Computed values

Within HSE, a Si dangling bond (backed by two Si and one Ge, a model of the Pb1 centre) with added O near the interface of SiO₂ on Si₀.₇₅Ge₀.₂₅(001) strained to the silicon lattice (1.0 Å into the Si0.75Ge0.25 from interface 1) (remark: one site in one model; the site was built around H, so may be tight; a lower structure may be missing; the passivant also bonds to other atoms; its rebonding leaves an atom further out short of a bond; its depth differs with its charge; not checked against measurements) is found to have a passivation reaction energy (negative if exothermic) exchanging atoms with O2 molecules (Fermi level at mid-gap of Si0.75Ge0.25) of -4.17 eV and a passivation reaction energy (negative if exothermic) from H2O, releasing H2 (Fermi level at mid-gap of Si0.75Ge0.25) of -1.55 eV.